Computed values

a free-standing (101) film of 5 cation layers cut from tetragonal (P42/nmc) Hf0.5Zr0.5O2, indexed on a 3.6 × 3.6 × 5.2 Å cell, Hf and Zr in alternate planes, with 1 × (O replaced by 2 Cl) on each face per 45 Å² cell; LDA on r²SCAN+rVV10 geometries (remark: not checked against measurements); surface energy σ (mean of both faces, relative to the crystal and free HCl and H2O at 0 K) 0.64 J/m2; relative energy ΔE with the bulk m-phase (P21/c) and isolated HCl and H₂O at 0 K as reference states 263.7 meV per cation; energy of the parent bulk crystal relative to the bulk monoclinic (P21/c) phase 84.7 meV per cation; substitution energy per O replaced with 2 Cl, relative to the clean slab, with HCl as reactant and H₂O as by-product (negative if exothermic) -2.273 eV; absolute value of the vacuum-level discontinuity across the film 0.01 eV
vacuum-separated ZrO₂ (001) slab containing 6 cation layers and constructed from the monoclinic structure (space group P21/c), H₂O coverage of 4 per 27 Å² on each side; PBEsol on r²SCAN+rVV10 geometries (remark: the same calculation in r2SCAN+rVV10 missed its lab check); surface energy σ (mean of both faces, relative to the crystal and free H2O at 0 K) -1.06 J/m2; adsorption energy per H₂O relative to the bare film (negative if favorable) -1.092 eV
a free-standing (001) film of 6 cation layers cut from monoclinic (P21/c) HfO2, with 1 HCl taken up on each face per 26 Å² cell; one-shot HSE06 on r²SCAN+rVV10 orbitals and geometries (remark: not checked against measurements); surface energy σ (mean of both faces, relative to the crystal and free HCl at 0 K) 0.46 J/m2; E − E_ref (ref.: bulk monoclinic P21/c with isolated HCl at 0 K) 126.7 meV per cation; adsorption energy per HCl relative to the bare film (negative if favorable) -1.900 eV